{"formula": "intermetallic Fe₇Co", "sg": "#187", "xc": "DFT-r2SCAN", "remark": "doubtful: the cells may be in different spin or electronic states, so their differences needn't come from the stated change", "electronic density of states near the Fermi level (within about 0.4 eV) [states/eV per atom]": 1.330}
{"formula": "RuIrNi2Al4", "sg": "R-3m", "case": "Pt substituting for Ir, 1 in 4", "xc": "WC", "electronic density of states near the Fermi level (within about 0.4 eV) [states/eV per atom]": 0.484}
{"formula": "barium magnesium lanthanum selenide Ba₃MgLa₃Se₈", "sg": "#166", "case": "neutral lanthanum vacancy (VLa), 30-atom host supercell", "xc": "DFT-PBEsol", "electronic density of states near the Fermi level (within about 0.4 eV) [states/eV per atom]": 0.104}
{"formula": "Sn₄NbS₈Se₂", "sg": "#164", "case": "bromine substituting for selenium (BrSe), on 1 of 6 sublattice sites", "xc": "vdW-DF2", "electronic density of states near the Fermi level (within about 0.4 eV) [states/eV per atom]": 0.262}
{"formula": "intermetallic V₉Mo₂", "sg": "#12", "case": "zirconium substituting for vanadium (Zr(V)) (site 3 of 5), 3.7% Zr substitution", "xc": "DFT-r2SCAN", "electronic density of states near the Fermi level (within about 0.4 eV) [states/eV per atom]": 1.283}
{"formula": "intermetallic Ti₂Ir₂Au", "sg": "#127", "case": "palladium substituting for iridium (PdIr), on 1 of 12 sublattice sites", "xc": "DFT-PBEsol", "electronic density of states near the Fermi level (within about 0.4 eV) [states/eV per atom]": 0.629}
{"formula": "intermetallic Pt₂PdNi₉", "sg": "#123", "case": "neutral nickel vacancy (VNi) (site 4 of 4), 48-atom host supercell", "xc": "DFT-PBEsol", "electronic density of states near the Fermi level (within about 0.4 eV) [states/eV per atom]": 1.498, "electron spin polarization in an energy window around EF [%]": -53.82, "net magnetic moment of the simulation cell (spin only) [Bohr magnetons]": 28.08, "largest local magnetic moment (spin contribution) [Bohr magnetons]": 0.773}
{"formula": "platinum nickel silicide PtNi₃Si₅", "sg": "#156", "xc": "HISS", "electronic density of states near the Fermi level (within about 0.4 eV) [states/eV per atom]": 0.217}
{"formula": "intermetallic Ta₂Au", "sg": "#69", "case": "zirconium substituting for tantalum (ZrTa), 8.33% Zr substitution", "xc": "DFT-PBEsol", "electronic density of states near the Fermi level (within about 0.4 eV) [states/eV per atom]": 0.696}
{"formula": "Pt2Zn3Sn2", "sg": "P63/mmc", "case": "neutral Pt-on-Zn antisite (9-fold site), 42-atom cell", "xc": "r2SCAN+SOC", "electronic density of states near the Fermi level (within about 0.4 eV) [states/eV per atom]": 0.271}
{"formula": "yttrium scandium telluride Y₂ScTe₂", "sg": "#127", "xc": "AM05", "electronic density of states near the Fermi level (within about 0.4 eV) [states/eV per atom]": 0.992}
{"formula": "intermetallic YV₆Sn₆", "sg": "#191", "case": "antimony substituting for tin (Sb(Sn)) (6-fold site), on 1 of 18 sublattice sites", "xc": "DFT (LDA)", "electronic density of states near the Fermi level (within about 0.4 eV) [states/eV per atom]": 0.689}
{"formula": "intermetallic CoAuSn₆", "sg": "#148", "xc": "r2SCAN-L", "electronic density of states near the Fermi level (within about 0.4 eV) [states/eV per atom]": 0.531}
{"formula": "intermetallic MgSc₆Sn", "sg": "#187", "xc": "SCAN+rVV10", "electronic density of states near the Fermi level (within about 0.4 eV) [states/eV per atom]": 1.337}
{"formula": "Nb2MoN3", "sg": "P-6m2", "xc": "DFT-HSE06", "electronic density of states near the Fermi level (within about 0.4 eV) [states/eV per atom]": 0.310}
{"formula": "intermetallic ZrRh₃Zn₂", "sg": "#164", "case": "neutral zinc vacancy (VZn) (site 1 of 3), 36-atom host supercell", "xc": "DFT-PBEsol", "electronic density of states near the Fermi level (within about 0.4 eV) [states/eV per atom]": 0.421}